First-principles data

Within ωB97M-V/C-PCM//B3LYP-D4, the aqueous cleavage of the Si-Si bond of SiH(OH)2-SiH3 (a cluster model of silicon) by HF with H3O⁺ (3 further explicit waters, etchant at 1 mol/L, its parts already together, associative path) (remark: this method missed its lab check; the change with temperature is unreliable) is found to have a log₁₀(k_TST/s⁻¹) per bond (80 °C, [preassociated etchant] = 1 M) of -7.0.
Within LC-ωPBE-D3(BJ)/SMD//B3LYP-D4, acid hydrolysis of the In–N bond in the InN cluster model InCl2(H2O)-NHIn(OH)2(H2O) by aqueous H3O⁺ (extra explicit H2O: 3, etchant: 1 mol/L, reaction type: hydrolysis) (remark: this method missed its lab check; the change with temperature is unreliable; the metal has fewer neighbors than in many solids, so may react far more easily than its film; the metal may hold too few waters; ωB97M-V's barriers on metals are below measured ones; forms with a further bridge, which can be much lower, were left out) is found to have a log10 of the Eyring rate constant per bond (s⁻¹) at 80 °C and 1 M etchant of 2.3 and a log10 of the Eyring rate constant per bond (s⁻¹) at 160 °C and 1 M etchant of 4.1.
the aqueous cleavage of the Si-Si bond of SiH2-Si on an edge of a ten-atom cage cut from silicon and capped with H, as on a (100) face (a cluster model of silicon) by HF with H3O⁺ (3 further explicit waters, etchant at 1 mol/L, its parts already together, direct path with no adduct) was studied in r2SCAN-D4/SMD//B3LYP-D4 (remark: this method missed its lab check; the change with temperature is unreliable), where its log₁₀(k_TST/s⁻¹) per bond (80 °C, [preassociated etchant] = 1 M) equals -8.1.
Within ωB97M-V/C-PCM//B3LYP-D4, the aqueous cleavage of the Si-O bond of Si(OSiH3)2(O⁻)-OSiH3 (a cluster model of SiO2 in an alkali) by acid hydrolysis with H3O⁺ (explicit solvation by 3 further H2O, 1 mol dm⁻³ etchant, by an associative mechanism) (remark: this method missed its lab check; the change with temperature is unreliable) is found to have a log10 of the Eyring rate constant per bond (s⁻¹) at 80 °C and 1 M etchant of 2.1 and a log10 of the Eyring rate constant per bond (s⁻¹) at 160 °C and 1 M etchant of 3.7.
H3PO4-facilitated water attack on cluster-modeled SiO2 (SiF3-OSi(OSiH3)3) with Si-O bond rupture in an aqueous medium (explicit solvation by 3 further H2O, 1 mol dm⁻³ etchant, by an associative mechanism) was studied in r2SCAN-D4/SMD//B3LYP-D4 (remark: this method missed its lab check; the change with temperature is unreliable), where its log10 of the Eyring rate constant per bond (s⁻¹) at 80 °C and 1 M etchant equals 6.9 and its log10 of the Eyring rate constant per bond (s⁻¹) at 160 °C and 1 M etchant equals 6.0.
the aqueous-phase water attack that cleaves the Si-C bond of a low-k carbon-doped oxide model (the Si(OH)3-CH3 cluster) (microsolvated by 4 additional waters, in pure water, direct adduct-free channel) was studied in LC-ωPBE-D3(BJ)/SMD//B3LYP-D4 (remark: this method missed its lab check; the change with temperature is unreliable), where its common logarithm of the transition-state theory (TST) rate per bond per second in pure water at 80 °C equals -20.1 and its common logarithm of the transition-state theory (TST) rate per bond per second in pure water at 160 °C equals -15.9.
the aqueous In(OH)2(H2O)-PH2 + HF reaction (In–P cleavage, InP cluster model) (no additional explicit H2O molecules, 1 mol/L etchant, path in which the incoming group first binds to the metal) was studied in LC-ωPBE-D3(BJ)/SMD//B3LYP-D4 (remark: this method missed its lab check; the change with temperature is unreliable; the metal has fewer neighbors than in many solids, so may react far more easily than its film; the metal may hold too few waters; ωB97M-V's barriers on metals are below measured ones), where its log10 of the Eyring rate constant per bond (s⁻¹) at 80 °C and 1 M etchant equals -0.9.
Within ωB97M-V/C-PCM//B3LYP-D4, Si-O bond cleavage in SiF3-OH by H3PO4 in aqueous solution (explicit solvation by 3 further H2O, 1 mol dm⁻³ etchant, by an associative mechanism) (remark: this method missed its lab check; the change with temperature is unreliable; rough, as its top isn't a saddle) is found to have a log10 of the Eyring rate constant per bond (s⁻¹) at 80 °C and 1 M etchant of 5.4 and a log10 of the Eyring rate constant per bond (s⁻¹) at 160 °C and 1 M etchant of 5.0.
Within r2SCAN-D4/SMD//B3LYP-D4, aqueous-phase B–O bond breaking in the BF2-OSi(OH)3 borosilicate-glass cluster model by HF and H3PO4 (3 more waters included explicitly, 1 mol dm⁻³ etchant with its components already associated, proceeds associatively) (remark: this method missed its lab check; the change with temperature is unreliable; rough, as its top isn't a saddle) is found to have a log₁₀(k_TST/s⁻¹) per bond (80 °C, [preassociated etchant] = 1 M) of 0.4 and a log₁₀(k_TST/s⁻¹) per bond (160 °C, [preassociated etchant] = 1 M) of 3.1.
the reaction of HF2⁻ with Ge(OGeH3)3-GeH3 in water breaking the Ge-Ge bond (cluster model of Ge under native GeOx) (explicit solvation by 3 further H2O, 1 mol dm⁻³ etchant, by an associative mechanism) was studied in ωB97M-V/C-PCM//B3LYP-D4 (remark: this method missed its lab check; the change with temperature is unreliable; rough, as its top isn't a saddle; ωB97M-V's barriers for Ge and SiGe are far above those from measured etch rates), where its log10 of the Eyring rate constant per bond (s⁻¹) at 80 °C and 1 M etchant equals -10.7.
the aqueous cleavage of the Ge-Si bond of Ge(OH)2-Si on an edge of a ten-atom cage cut from silicon and capped with H, as on a (100) face, with Si elsewhere (a cluster model of SiGe) by OH⁻ (explicit solvation by 3 further H2O, 1 mol dm⁻³ etchant, by an associative mechanism) was studied in ωB97M-V/C-PCM//B3LYP-D4 (remark: this method missed its lab check; the change with temperature is unreliable; ωB97M-V's barriers for Ge and SiGe are far above those from measured etch rates), where its log10 of the Eyring rate constant per bond (s⁻¹) at 80 °C and 1 M etchant equals 2.4.
the aqueous In(OH)2(H2O)-NH2 + HBr reaction (In–N cleavage, InN cluster model) (3 additional explicit water molecules, 1 M preassociated etchant, incoming ligand binds to the metal first) was studied in ωB97M-V/C-PCM//B3LYP-D4 (remark: this method missed its lab check; the change with temperature is unreliable; the metal has fewer neighbors than in many solids, so may react far more easily than its film; the metal may hold too few waters; ωB97M-V's barriers on metals are below measured ones), where its log₁₀(k_TST/s⁻¹) per bond (80 °C, [preassociated etchant] = 1 M) equals 5.4.
Within LC-ωPBE-D3(BJ)/SMD//B3LYP-D4, the In(OH)2(H2O)-AsH2 + H2O2 reaction in water (In–As bond oxidation, cluster model of InAs) (1 M etchant, +3 explicit H2O, multi-step oxidation) (remark: this method missed its lab check; the metal has fewer neighbors than in many solids, so may react far more easily than its film; the metal may hold too few waters; ωB97M-V's barriers on metals are below measured ones) is found to have a log10 of the Eyring rate constant per bond (s⁻¹) at 25 °C and 1 M etchant of -11.0.
the aqueous cleavage of the Si-O bond of Si(OH)3-OSi(OH)3 (a cluster model of SiO2) by H3PO4 (4 further explicit waters, etchant at 1 mol/L, associative path) was studied in r2SCAN-D4/SMD//B3LYP-D4 (remark: this method missed its lab check; the change with temperature is unreliable), where its log10 of the Eyring rate constant per bond (s⁻¹) at 80 °C and 1 M etchant equals 2.5 and its log10 of the Eyring rate constant per bond (s⁻¹) at 160 °C and 1 M etchant equals 2.1.
the aqueous oxidation of the Ge-Ge bond of GeH2(GeH3)-GeH3 (a cluster model of germanium) by H2O2 with HF (3 further explicit waters, etchant at 1 mol/L, its parts already together, one-step oxidation) was studied in LC-ωPBE-D3(BJ)/SMD//B3LYP-D4 (remark: this method missed its lab check; B3LYP-D4 and ωB97M-V disagree, so the saddle may be misplaced; ωB97M-V's barriers for Ge and SiGe are far above those from measured etch rates), where its log₁₀(k_TST/s⁻¹) per bond (25 °C, [preassociated etchant] = 1 M) equals -20.9.
Within ωB97M-V/C-PCM//B3LYP-D4, the aqueous oxidation of the Si-Si bond of SiH-Si at a corner of a ten-atom cage cut from silicon and capped with H, as on a (111) face (a cluster model of silicon) by H2SO5 (extra explicit H2O: 3, etchant: 1 M and preassociated, oxidation: single-step) (remark: this method missed its lab check; the change with temperature is unreliable) is found to have a log₁₀(k_TST/s⁻¹) per bond (80 °C, [preassociated etchant] = 1 M) of -12.5 and a log₁₀(k_TST/s⁻¹) per bond (130 °C, [preassociated etchant] = 1 M) of -10.5.